Formula, Symmetry, System, Theory, Remark, Result
Ga1 Nd1 O3, "Pnma, no. 62", "(001) in-plane biaxial strain of +3%, no out-of-plane cell relaxation", DFT (PBEsol), "doubtful: the run may have ended in a false, metastable or unconverged electronic or spin state", "energy relative to the unstrained cell 46.26 meV/atom; mean in-plane stress, positive in tension 10.29 GPa"
Ag2 Cu5, "I4/mmm, no. 139", -, DFT (r2SCAN), -, lattice constant a 2.786 Å; lattice constant c 23.70 Å; density 9.632 g/cm³; mean distance to the nearest neighbour 2.537 Å
N3 Sc1 W1, "Pmc2₁, no. 26", -, DFT (PBEsol), -, bulk modulus 188 GPa
Fe1 Ga1 Pt2, "I4/mmm, no. 139", -, DFT-LDA, -, density of states within about 0.2 eV of the Fermi level 0.974 states/eV per atom; mean Fermi velocity 2.600 10⁵ m/s; spin polarisation near the Fermi level -73.35 %; largest spin moment on one atom 2.668 μB; magnetocrystalline anisotropy (positive for an easy axis) -0.664 meV/atom; magnetocrystalline anisotropy per volume (positive for an easy axis) -7.840 MJ/m³
CF₄ phase II, -, at p = 2 GPa, HSE06+BSE, -, binding energy of the lowest direct exciton 3.377 eV; energy of the lowest bright exciton 9.934 eV; refractive index at 589 nm with excitons 1.380
ordered Sr₀.₇₅Ca₀.₂₅O₃, "C2, no. 5", "[010], [001] shear strain component = +1.8%", DFT (PBEsol), -, mean electron effective mass 1.39 m_e
Co3 Ga1, "Pm-3m, no. 221", -1% biaxial strain parallel to (001), DFT (PBEsol), -, volume 11.0 Å³/atom
Co2 Cu2 Ni1, "P-1, no. 2", "P-1 ordering, 61% unlike pairs", EAM (force field), -, bulk modulus 155 GPa
Lu1 Mn6 Se8, "Fm-3m, no. 225", -, DFT (r2SCAN), not the ground state, net magnetic moment 1.93 μB/atom
Mg3In2Si3, Immm, -, PET-OMAD-S (machine-learned potential), -, volume 19.4 Å³/atom
B1 Ir6 Y2, "Fm-3m, no. 225", -1% biaxial strain parallel to (001), PET-MAD-S 1.6 (machine-learned potential), -, "energy relative to the unstrained cell 3.812 meV/atom; mean in-plane stress, positive in tension -4.069 GPa"
Ta3 Zn1, "Pm-3n, no. 223", -, PET-MAD-S 1.6 (machine-learned potential), -, lowest optical phonon at the zone centre (negative if imaginary) 76.67 cm⁻¹